At the r²SCAN+rVV10 level, WSTe (space group #160) (+2% biaxial strain in (0001), no Poisson relaxation) shows an energy relative to the unstrained cell of 11.57 meV/atom and a mean in-plane stress, positive in tension of 4.165 GPa.
At the DD-r²SCANH level, potassium acid fluoride (KHF<sub>2</sub>) (space group #166) shows a calculated smallest direct gap of 13.30 eV.